First-principles data

## Si(100)-(2×1), with one F on each dimer atom, one impact of a neutral 25 eV Ar atom, incident along the normal, aimed at a point 0.1 Å from the highest atom, which is F, on a line that passes 0.11 Å from F 1.5 Å above the top and 0.60 Å from Si at the top, slab at 0 K
r²SCAN results
remark: not checked against measurements; one trajectory, not a mean
reaction energy for initial slab + free projectile → relaxed slab + outgoing species at rest: 3.11 eV